First-principles data

Compound, Symmetry, Method, Result, measured
pyrargyrite (Ag3SbS3), -, r2SCAN+rVV10, density 5.86 g cm⁻³; energy relative to competing phases 15 meV atom⁻¹; cohesive energy Ec 3.27 eV/atom, density = 5.8 g/cm³ (pyrargyrite)
LuTe, "P6_3/mmc, #194", r2SCAN+rVV10, density 9.35 g cm⁻³; cohesive energy Ec 4.87 eV/atom; Fermi-level density of states 0.32 per eV per atom, -
Hg4Cs11Te4F11, "R3m, #160", rev-vdW-DF2, density 5.53 g cm⁻³; energy relative to competing phases 39 meV atom⁻¹; Fermi-level density of states 0.00 per eV per atom, -
SnIn6Sc2C, "R-3m, #166", DFT (r2SCAN), density 6.55 g cm⁻³; energy relative to competing phases 87 meV atom⁻¹; cohesive energy Ec 3.57 eV/atom; Fermi-level density of states 0.51 per eV per atom, -
TaNaO3, "R3c, #161", DFT-PBEsol, density 7.06 g cm⁻³, "TaNaO3 (perovskite type, Pnma): density = 7.119 g/cm³ (X-ray cell volume)"
CaTe3, P-3m1, r2SCAN+rVV10, density 5.47 g cm⁻³; cohesive energy Ec 3.29 eV/atom, -
AlGaSiO4, "P6_3, #173", r2SCAN+rVV10, density 3.16 g cm⁻³; cohesive energy Ec 5.87 eV/atom, -
Li3PdPt2, P-3m1, DFT (r2SCAN), density 10.52 g cm⁻³; energy relative to competing phases 8 meV atom⁻¹; cohesive energy Ec 3.92 eV/atom; Fermi-level density of states 0.29 per eV per atom, -